Computed values

According to DD-PBE0 on HSE06 geometries, the (Sr(Zr)–Si(Zr)) defect complex in monoclinic ZrO2 (charge -1, spin 1/2, about C1 symmetry, nucleus: Zr with 7 O at 2.07 to 2.28 Å, 2.17 Å from the atom with the most spin) (remark: this charge is never the stable one; the isotropic part lacks core polarization) has an axial ⁹¹Zr hyperfine coupling b (A∥ = a + 2b) of -1.56 MHz.